Calculated properties

## C8H10N14O4 (P-1)
r2SCAN+rVV10 results
45 component of the elastic stiffness tensor in Voigt notation: -0.7 GPa
46 component of the elastic stiffness tensor in Voigt notation: -0.1 GPa
56 component of the elastic stiffness tensor in Voigt notation: 2.5 GPa

## CoPt₁₂In₃ (P4/mmm)
r2SCAN results
calculated fundamental gap including spin–orbit effects: 0.00 eV

## PbCl₄ (C2/c)
r2SCAN+rVV10 results
rate of change of the band gap with pressure: -210 meV/GPa
calculated hydrostatic deformation potential of the gap (dE_g/dlnV): 2.06 eV
calculated dE_g^dir/d ln V: 2.06 eV
bulk modulus −V(∂P/∂V): 9.8 GPa

## PbSeO3 (P21/m)
r2SCAN results
electron effective mass m*: 0.54 mₑ